Calculated properties

compound & symmetry & system & theory & remark & result & experiment \\
\hline
AuNa$_2$As & Cmcm, #63 & - & r²SCAN & - & bulk modulus 34 GPa & - \\
Al$_3$VHf$_2$ & P6$_3$/mmc, #194 & - & r²SCAN & - & magnetic moment 0.3 μB/atom & - \\
ErHCl & R$\bar{3}$m, #166 & - & rev-vdW-DF2 & 4f moments left out & magnetic moment 0.0 μB/atom & - \\
Zr$_2$HfO$_2$ & Amm2, #38 & - & r²SCAN & - & shear modulus 96.9 GPa; Young's modulus 243 GPa & - \\
Ga$_2$LiNaS$_4$ & I$\bar{4}$, #82 & - & HSEsol & - & volume 21 Å³/atom & - \\
Ag$_2$Cs$_4$Te$_3$ & I$\bar{4}$, #82 & - & HSE06 & - & calculated least direct gap 2.14 eV & - \\
InAg$_2$La & Fm$\bar{3}$m, #225 & - & PBE & - & density 8.17 g/cm³; cohesive energy 3.27 eV/atom; states at Fermi level 0.40 per eV per atom & - \\
LaNa$_3$Sb$_2$ & P$\bar{3}$m1, #164 & - & r²SCAN+rVV10 & - & volume 28 Å³/atom & - \\
CuPt-ordered In$_{0.5}$Ga$_{0.5}$As & - & - & HSE06 & - & calculated band gap 0.5 eV & In0.5Ga0.5As (alloy): band gap = 0.8 eV (polycrystal, 100 K, direct, n = 5e16 to 2.5e18 cm-3, photoconductivity) \\
ZnLa$_2$Rb$_2$Te$_5$ & C2/m, #12 & - & r²SCAN+rVV10 & - & volume 39 Å³/atom & - \\
LuIrSn & P-62m & - & PBE & - & formation energy -0.8 eV/atom & - \\
LiNaTe & P6$_3$/mmc, #194 & nonmagnetic calculation & r²SCAN & - & calculated least direct gap 2.86 eV & - \\
double perovskite barium iron molybdate & - & - & r²SCAN & - & density 6.61 g/cm³; energy above competing phases -29 meV/atom; cohesive energy 5.72 eV/atom; states at Fermi level 0.18 per eV per atom & - \\
FeSiN2 & Cc & - & r²SCAN & - & density 4.54 g/cm³; cohesive energy 5.46 eV/atom & - \\
InCsBr$_2$ & Amm2, #38 & - & r²SCAN & - & formation energy -1.4 eV/atom & - \\
potassium ferrite (KFeO$_2$) & I$\bar{4}$2d, #122 & - & r²SCAN+U & - & lead of parallel spins with both orders on one structure -324.4 meV per magnetic atom; change of the lead of parallel spins for each 1% more volume 1.70 meV per magnetic atom; excess volume of parallel spins over the opposed order 0.78 %; size of the moments with parallel spins over that in the opposed order 1.03 & - \\
K$_3$Te$_7$ & Cmmm, #65 & - & r²SCAN & - & calculated band gap 0.0 eV & - \\
MnCsN & P4/nmm, #129 & - & r²SCAN & - & largest atomic moment 3.27 μB; magnetisation 0.00 T; size of the spin polarisation at Fermi level 0.0 %; lead of parallel spins over the best other order -345 meV per magnetic atom & - \\
BeCd$_3$S$_4$ & Cmcm, #63 & - & HSE06 & - & calculated least direct gap 2.84 eV & - \\
trigonal GST & - & - & HSE06 & - & calculated least direct gap 0.16 eV & optical gap = 0.5 eV (hexagonal) \\
chromium monogermanide (CrGe) & Pnma, #62 & - & r²SCAN & - & magnetic moment 0.0 μB/atom & - \\
Re$_2$KN$_5$ & R$\bar{3}$m, #166 & - & r²SCAN+rVV10 & - & volume 20 Å³/atom & - \\
MgLu$_2$O$_4$ & Fd$\bar{3}$m, #227 & - & r²SCAN & - & calculated least direct gap 4.19 eV & - \\
LiNbN2 & R-3m & - & HSE06 & - & calculated band gap 1.8 eV & - \\